monoclinic ZrO₂ (P2₁/c, monoclinic), Zr-site Tc (TcZr), charge +1, spin 1, about C1 symmetry, nucleus: Zr with 7 O at 2.04 to 2.28 Å, 3.43 Å from the atom with the most spin; DFT-HSE06 (remark: hardly checked against measurements for such a metal; the isotropic part lacks core polarization); b(⁹¹Zr) (axial hf coupling, A∥ = a + 2b) -0.75 MHz
HfZrO₄ (Pc, monoclinic), interstitial H complexed with Hf-site Ti (Hᵢ–Ti_Hf), polar orthorhombic phase, Hf and Zr in alternate (001) planes, charge -3, spin 1, about C1 symmetry, nucleus: Zr with 7 O at 2.07 to 2.34 Å, 3.4 Å from the atom with the most spin; DD-PBE0 on HSE06 geometries (remark: hardly checked against measurements for such a metal; the isotropic part lacks core polarization); b(⁹¹Zr) (axial hf coupling, A∥ = a + 2b) -0.28 MHz